Computed values

Compound & Case & Theory & Remark & Standard ΔG at 25 °C [kJ/mol] \\
\hline
aqueous conversion of [Zr(HPO4)(OH)3(H2O)2]⁻ (distorted octahedral, singlet, ligand bound by 1 phosphoryl O, protonated at phosphoryl O) to [Zr(HPO4)(OH)3(H2O)]⁻ (octahedral, singlet, ligand bound by 2 phosphoryl O, protonated at phosphoryl O) & balanced by liquid water; ligand, in any protonation state: phosphate & LC-ωPBE-D3(BJ)/SMD//B3LYP-D4 with no outer waters & not checked against measurements & -0.9 \\
aqueous conversion of [Ce(OH)3(H2O)3] (distorted octahedral, doublet) to [Ce(OH)3(H2O)] (tetrahedral, doublet) & reaction balanced with liquid water & ωB97M-V/SMD//B3LYP-D4 with no outer waters & not checked against measurements & 4.3 \\
aqueous conversion of [Mn(HO2)2(H2O)4] (octahedral, sextet, ligand bound by 2 O, protonated at O ×2) to [Mn(HO2)2(H2O)3] (trigonal bipyramidal, sextet, ligand bound by 2 O, protonated at O ×2) & balanced by liquid water; ligand, in any protonation state: peroxide & ωB97M-V/SMD//B3LYP-D4 with no outer waters & not checked against measurements & 0.7 \\
aqueous conversion of [Ni(C6H6NO6)(H2O)2]⁻ (octahedral, triplet, ligand bound by 1 amine N and 3 carboxyl O) to [Ni(C6H6NO6)(H2O)]⁻ (square pyramidal, triplet, ligand bound by 1 amine N and 3 carboxyl O) & balanced by liquid water; ligand, in any protonation state: nitrilotriacetate & LC-ωPBE-D3(BJ)/SMD//B3LYP-D4 with no outer waters & not checked against measurements & 13.4 \\
aqueous conversion of [Cu(SO4)(OH)(H2O)4]⁻ (octahedral, doublet, ligand bound by 1 sulfuryl O) to [Cu(SO4)(OH)(H2O)2]⁻ (square pyramidal, doublet, ligand bound by 2 sulfuryl O) & balanced by liquid water; ligand, in any protonation state: sulfate & ωB97M-V/SMD//B3LYP-D4 with 12 explicit outer waters and a learned potential's vibrations & not checked against measurements; unsure by about 10 kJ/mol & 19.0 \\
aqueous conversion of [Fe(CN)5(H2O)]³⁻ (octahedral, singlet, ligand bound by 5 C) to [Fe(CN)5]³⁻ (square pyramidal, singlet, ligand bound by 5 C) & balanced by liquid water; ligand, in any protonation state: cyanide & r²SCAN-D4/SMD//B3LYP-D4 with no outer waters & not checked against measurements; a species may have a lower form & 29.6 \\
aqueous conversion of [Pd(SO4)(H2O)3] (square planar, singlet, ligand bound by 1 sulfuryl O) to [Pd(SO4)(H2O)2] (square planar, singlet, ligand bound by 2 sulfuryl O) & balanced by liquid water; ligand, in any protonation state: sulfate & ωB97M-V/SMD//B3LYP-D4 with no outer waters & not checked against measurements & -2.5 \\
aqueous conversion of [NbO(C2H6O7P2)(OH)(H2O)2] (distorted octahedral, singlet, ligand bound by 2 phosphoryl O, protonated at alcohol O and phosphoryl O ×2) to [Nb(C2H6O7P2)(OH)3(H2O)] (octahedral, singlet, ligand bound by 2 phosphoryl O, protonated at alcohol O and phosphoryl O ×2) & balanced by liquid water; ligand, in any protonation state: 1-hydroxyethane-1,1-diphosphonate & r²SCAN-D4/SMD//B3LYP-D4 with no outer waters & not checked against measurements & 3.8 \\